Compound & Symmetry & Case & Theory & C$_Q$(¹⁷O) [MHz] & ∫(ρ↑ − ρ↓) dV over the atom's Voronoi cell [electrons] \\
\hline
indium gallium zinc oxide (InGaZnO$_4$) & P2/m & vacancy–N complex (v$_\text{In}$–N$_\text{O}$), Ga and Zn ordered in rows, charge +1, spin 1/2, on the In site with 6 O at a mean 2.19 Å and the O site with 1 Ga and 3 In at a mean 2.15 Å, about C1 symmetry, nucleus: O with 1 N at 1.38 Å, 1 Ga at 2.11 Å and 2 In at 2.42 to 2.44 Å, 1.38 Å from the atom with the most spin & r2SCAN on HSE06 geometries & -10.6 & 0.106 \\